First-principles data

At the vdW-DF-cx level, TiCu4 [Pnma] shows a DOS within ~0.4 eV of EF of 0.416 states/eV per atom.
At the r²SCAN level, sulfur at the bromine position (4-fold site) in Ag2CsBr3 [Cmcm, orthorhombic] (1 in every 12 substituted) shows a cell length a of 10.40 angstrom, a cell length b of 13.21 angstrom, a length of lattice vector c of 5.912 angstrom, an average distance from the impurity site to the 4 nearest atoms of 2.499 angstrom and an atomic volume change ΔΩ/Ω0 of -2.773 %.
At the r2SCAN+rVV10 level, a neutral Fe vacancy (site 1 of 3) in Fe3Co [Cmmm] (32-atom cell, Co-rich) (remark: doubtful: it includes the strain energy of another functional's geometry) shows a formation enthalpy of 2.62 eV.
According to vdW-DF3-opt1, the (11-20) face of HfZnN2 [R-3m, rhombohedral] (thickness t = 6.6 Å) (remark: doubtful: it includes the strain energy of another functional's geometry) has a surface energy per unit area of 1.39 J/m².
At the rVV10 level, Ac2SiBr2 [P-3m1, trigonal] shows a single-crystal elastic constant C33 of 25.56 GPa, a single-crystal elastic constant C44 of 17.56 GPa and a polycrystalline Poisson's ratio ν (Hill average) of 0.266.
At the HSE06 level, the (10-10) face of Cd6S2Se3Te [P31m, trigonal] (thickness t = 19.3 Å) shows a calculated direct band gap of 2.050 eV.
At the PBEsol+DMFT level, selenium at the chlorine position (1-fold site) in diaboleite (H4Pb2CuO4Cl2) (1 in every 4 substituted) shows a largest long-lived d-shell local moment in the paramagnetic state of 0.864 μ_B and a maximum equal-time d-shell moment of 0.969 μ_B.
Experimentally, undoped HgO (montroydite, Pnma) has a band gap of 1.9 eV. At the rVV10 level, antimony at the mercury position in cinnabar-type mercuric oxide (1 in every 12 substituted) shows a calculated largest spacing between adjacent energy levels near the Fermi level of 0.327 eV and a calculated electronic gap between occupied and empty levels of 0.000 eV.
At the optB86b-vdW level, TaTi3C2N2 [R-3m, rhombohedral] shows a DOS within ~0.4 eV of EF of 0.378 states/eV per atom.
At the SevenNet-l3i5 (machine-learned potential) level, Nb3Sr4SbO14 [Cm, monoclinic] shows an enthalpy of formation of -2.65 eV/atom.
At the EAM (force field) level, the (110) face of Ag3Ti4 [I4/mmm, tetragonal] (thickness t = 8.1 Å) shows a surface energy per unit area of 1.22 J/m².
According to PBEsol, a (101) film of Sc2O (about 12 Å thick, with La for the outermost Sc) has an average distance from each atom to its closest neighbor of 2.176 angstrom, a geometric thickness (center to center of the outermost atoms) of 11.60 angstrom and a first-neighbor distance from a substitutional site to the film's host atoms of 2.368 angstrom.
At the r2SCAN+D3(BJ) level, sulfur at the oxygen position (site 4 of 4) in VTi3O8 [P2/m, monoclinic] (1 in every 32 substituted) shows a cell spin magnetic moment of 4 μ_B and a largest local magnetic moment (spin contribution) of 0.867 μ_B.
At the r2SCAN+D3(BJ)-ATM level, the (110) face of Nb5Ta3 [P4/mmm, tetragonal] (thickness t = 9.3 Å) shows a DOS within ~0.2 eV of EF of 1.289 states/eV per atom.
At the PBEsol level, a neutral Sr vacancy (10-fold site) in Sr2B2S5 [P1] (36-atom cell) shows a cell spin magnetic moment of 1.978 μ_B and a largest local magnetic moment (spin contribution) of 0.138 μ_B.
At the SCAN+rVV10 level, CrAsTe [Pca2_1, orthorhombic] shows a largest local magnetic moment (spin contribution) of 3.201 μ_B.